formula, symmetry, theory, calculated band gap with SOC [eV]
Ti4Ta4W3, C2/m, r2SCAN meta-GGA, 0.00
Y2Zr5Ir3, Cmc21, r2SCAN meta-GGA, 0.00
CoAuTe4, No. 12, HSE06 hybrid DFT, 0.00
Hf3ZrC2Sb2, P3m1, r2SCAN meta-GGA, 0.00
CaPd3Bi3, No. 12, r2SCAN meta-GGA, 0.00
SrPtCu2, No. 59, r2SCAN meta-GGA, 0.00
La6SnGe2Te3, No. 12, HSE06 hybrid DFT, 0.00
InBi, No. 71, HSE06 hybrid DFT, 0.00